Formula  System  Method  Remark  Result
Si-substituted InAs (F-43m, 3.12% Si occupancy on the In site, 5.6×10²⁰ cm⁻³)  periodic impurity array (q = 0), undoped r2SCAN+rVV10 latt. params., w/o SOC  HSE06 on r2SCAN geometries  not checked against measurements  no. of mobile electrons per dopant atom 1; calculated E$_{C}$ − E$_{V}$ of the undoped host 0.381 eV
P-doped 4H-SiC (P6₃mc, 1.0×10²¹ cm⁻³, 2.08% of Si sites substituted)  neutral dopant in a periodic supercell, quasi-cubic site with 4 C neighbors, undoped r2SCAN lattice parameters, 3m site symmetry, without SOC  TASK on r2SCAN geometries  not checked against measurements; another form is close in energy, and other methods may prefer it  no. of mobile electrons per dopant atom 1